Task: estimate the r2SCAN result for K5TlF6 (space group #12).
Answer: DOS effective mass md* of the conduction band 1.1 m₀, conduction-band effective DOS at 300 K 2.7e+19 cm⁻³, E_CB2 − E_CB1 0.57 eV, hole mass 9.5 m₀, valence band DOS mass 13 m₀ and VB effective density of states at 300 K 1.2e+21 cm⁻³

Q: What does r2SCAN give for AgBiS2 (silver bismuth sulphide) (space group #166)?
A: The DOS effective mass md* of the conduction band is 0.41 m₀, the conduction-band effective DOS at 300 K is 6.6e+18 cm⁻³, the E_CB2 − E_CB1 is 1.52 eV, the hole mass is 0.33 m₀, the valence band DOS mass is 1.8 m₀ and the VB effective density of states at 300 K is 5.8e+19 cm⁻³.

Task: estimate the r2SCAN result for CuMgGe2O6 (space group #15).
Answer: DOS effective mass md* of the conduction band 9.9 m₀, conduction-band effective DOS at 300 K 7.8e+20 cm⁻³, gap to the next-higher conduction band in the same spin channel 0.00 eV, hole mass 7.1 m₀, valence band DOS mass 6.6 m₀ and VB effective density of states at 300 K 4.2e+20 cm⁻³

Task: estimate the r2SCAN+rVV10 result for Ag2HgGeTe4 (space group #82).
Answer: DOS effective mass md* of the conduction band 0.024 m₀, conduction-band effective DOS at 300 K 9.3e+16 cm⁻³, E_CB2 − E_CB1 1.78 eV, hole mass 0.51 m₀, valence band DOS mass 1.1 m₀ and VB effective density of states at 300 K 3.1e+19 cm⁻³

Q: What does r2SCAN give for Na2BeGeO4 (space group #14)?
A: The DOS effective mass md* of the conduction band is 0.45 m₀, the conduction-band effective DOS at 300 K is 7.5e+18 cm⁻³, the E_CB2 − E_CB1 is 1.65 eV, the hole mass is 9.2 m₀, the valence band DOS mass is 12 m₀ and the VB effective density of states at 300 K is 1e+21 cm⁻³.

Task: estimate the r2SCAN+rVV10 result for C20H19ClN2O (space group P1).
Answer: DOS effective mass md* of the conduction band 9.8 m₀, conduction-band effective DOS at 300 K 7.7e+20 cm⁻³, E_CB2 − E_CB1 0.95 eV, hole mass 20 m₀, valence band DOS mass 12 m₀ and VB effective density of states at 300 K 1e+21 cm⁻³

Task: estimate the r2SCAN result for Cs2Cu(SeO4)2·4H2O (space group P21/c).
Answer: DOS effective mass md* of the conduction band 19 m₀, conduction-band effective DOS at 300 K 2.1e+21 cm⁻³, gap to the next-higher conduction band in the same spin channel 0.00 eV, energy distance to the bottom of the conduction band of opposite spin 1.94 eV, hole mass 21 m₀ and valence band DOS mass 11 m₀

Q: What does r2SCAN give for Ra2GdTaO6 (space group #225)?
A: The DOS effective mass md* of the conduction band is 2.9 m₀, the conduction-band effective DOS at 300 K is 1.2e+20 cm⁻³, the gap to the next-higher conduction band in the same spin channel is 0.00 eV, the energy distance to the bottom of the conduction band of opposite spin is 0.21 eV, the hole mass is 1.4 m₀ and the valence band DOS mass is 3.2 m₀.

Task: estimate the r2SCAN+rVV10 result for C15H7NO3S (space group #2).
Answer: DOS effective mass md* of the conduction band 6.8 m₀, conduction-band effective DOS at 300 K 4.4e+20 cm⁻³, E_CB2 − E_CB1 0.03 eV, hole mass 8.4 m₀, valence band DOS mass 7.8 m₀ and VB effective density of states at 300 K 5.5e+20 cm⁻³

Task: estimate the r2SCAN result for FeSi4As4 (space group #1).
Answer: DOS effective mass md* of the conduction band 1.7 m₀, conduction-band effective DOS at 300 K 5.6e+19 cm⁻³, E_CB2 − E_CB1 0.14 eV, hole mass 2.1 m₀, valence band DOS mass 3.9 m₀ and VB effective density of states at 300 K 1.9e+20 cm⁻³

Q: What does r2SCAN+U give for ZnMnO3 (space group C2/m)?
A: The DOS effective mass md* of the conduction band is 7.3 m₀, the conduction-band effective DOS at 300 K is 4.9e+20 cm⁻³, the gap to the next-higher conduction band in the same spin channel is 0.00 eV, the hole mass is 2.2 m₀, the valence band DOS mass is 2.3 m₀ and the VB effective density of states at 300 K is 8.9e+19 cm⁻³.

Q: What does r2SCAN+rVV10 give for Sb2Te3 (space group C2/m)?
A: The DOS effective mass md* of the conduction band is 0.42 m₀, the conduction-band effective DOS at 300 K is 6.9e+18 cm⁻³, the E_CB2 − E_CB1 is 0.40 eV, the hole mass is 0.24 m₀, the valence band DOS mass is 0.59 m₀ and the VB effective density of states at 300 K is 1.1e+19 cm⁻³.
Experimentally, Sb2Te3 (R-3m) has a hole mass of 0.34 m_e (lower valence band, pocket principal axis m2).

Q: What does r2SCAN+U give for CoPdPt2O6 (space group Cmmm)?
A: The DOS effective mass md* of the conduction band is 3.7 m₀, the conduction-band effective DOS at 300 K is 1.8e+20 cm⁻³, the gap to the next-higher conduction band in the same spin channel is 0.24 eV, the hole mass is 1.4 m₀, the valence band DOS mass is 4.1 m₀ and the VB effective density of states at 300 K is 2.1e+20 cm⁻³.

Task: estimate the r2SCAN+rVV10 result for C14H8MnN8 (space group C2/c).
Answer: DOS effective mass md* of the conduction band 7.5 m₀, conduction-band effective DOS at 300 K 5.2e+20 cm⁻³, gap to the next-higher conduction band in the same spin channel 0.07 eV, valence band DOS mass 20 m₀, VB effective density of states at 300 K 2.2e+21 cm⁻³ and VB1–VB2 splitting in the spin channel of the VBM 0.20 eV

Task: estimate the r2SCAN result for K2AgAl3F12 (space group R-3m).
Answer: DOS effective mass md* of the conduction band 0.65 m₀, conduction-band effective DOS at 300 K 1.3e+19 cm⁻³, E_CB2 − E_CB1 2.98 eV, valence band DOS mass 35 m₀, VB effective density of states at 300 K 5.3e+21 cm⁻³ and energy offset between the first and second valence bands 0.00 eV

Q: What does r2SCAN give for Ca8Sb4H2O (space group I4/mmm)?
A: The DOS effective mass md* of the conduction band is 1.2 m₀, the conduction-band effective DOS at 300 K is 3.5e+19 cm⁻³, the E_CB2 − E_CB1 is 0.00 eV, the hole mass is 0.49 m₀, the valence band DOS mass is 0.72 m₀ and the VB effective density of states at 300 K is 1.5e+19 cm⁻³.

Q: What does r2SCAN+U give for Sr2NbVO6 (space group I4/m)?
A: The DOS effective mass md* of the conduction band is 1.6 m₀, the conduction-band effective DOS at 300 K is 5.3e+19 cm⁻³, the gap to the next-higher conduction band in the same spin channel is 0.64 eV, the hole mass is 6.0 m₀, the valence band DOS mass is 11 m₀ and the VB effective density of states at 300 K is 8.9e+20 cm⁻³.

Task: estimate the r2SCAN+rVV10 result for C32H24N2O2 (space group #5).
Answer: DOS effective mass md* of the conduction band 6.2 m₀, conduction-band effective DOS at 300 K 3.9e+20 cm⁻³, E_CB2 − E_CB1 0.29 eV, hole mass 6.7 m₀, valence band DOS mass 6.0 m₀ and VB effective density of states at 300 K 3.7e+20 cm⁻³

Q: What does r2SCAN give for BaLaCuCmO5 (space group #65)?
A: The DOS effective mass md* of the conduction band is 6.0 m₀, the conduction-band effective DOS at 300 K is 3.7e+20 cm⁻³, the gap to the next-higher conduction band in the same spin channel is 0.28 eV, the hole mass is 17 m₀, the valence band DOS mass is 8.4 m₀ and the VB effective density of states at 300 K is 6.1e+20 cm⁻³.

Task: estimate the r2SCAN result for SrSiO3 (strontium metasilicate) (space group #167).
Answer: DOS effective mass md* of the conduction band 0.48 m₀, conduction-band effective DOS at 300 K 8.3e+18 cm⁻³, E_CB2 − E_CB1 1.33 eV, hole mass 15 m₀, valence band DOS mass 21 m₀ and VB effective density of states at 300 K 2.5e+21 cm⁻³

Q: What does r2SCAN+rVV10 give for C14H18Cl3NO2S (space group #4)?
A: The DOS effective mass md* of the conduction band is 13 m₀, the conduction-band effective DOS at 300 K is 1.1e+21 cm⁻³, the E_CB2 − E_CB1 is 0.00 eV, the hole mass is 8.8 m₀, the valence band DOS mass is 7.1 m₀ and the VB effective density of states at 300 K is 4.8e+20 cm⁻³.

Task: estimate the r2SCAN result for CaLu2O4 (space group #63).
Answer: DOS effective mass md* of the conduction band 0.80 m₀, conduction-band effective DOS at 300 K 1.8e+19 cm⁻³, E_CB2 − E_CB1 0.25 eV, hole mass 1.8 m₀, valence band DOS mass 3.6 m₀ and VB effective density of states at 300 K 1.7e+20 cm⁻³

Q: What does r2SCAN give for Cs3ReF8 (space group P63mc)?
A: The DOS effective mass md* of the conduction band is 28 m₀, the conduction-band effective DOS at 300 K is 3.7e+21 cm⁻³, the gap to the next-higher conduction band in the same spin channel is 0.00 eV, the energy distance to the bottom of the conduction band of opposite spin is 0.33 eV, the valence band DOS mass is 19 m₀ and the VB effective density of states at 300 K is 2.1e+21 cm⁻³.

Task: estimate the r2SCAN+rVV10 result for ordered Rb0.5K0.5Se (space group #189).
Answer: DOS effective mass md* of the conduction band 0.93 m₀, conduction-band effective DOS at 300 K 2.3e+19 cm⁻³, E_CB2 − E_CB1 0.15 eV, hole mass 2.0 m₀, valence band DOS mass 3.9 m₀ and VB effective density of states at 300 K 1.9e+20 cm⁻³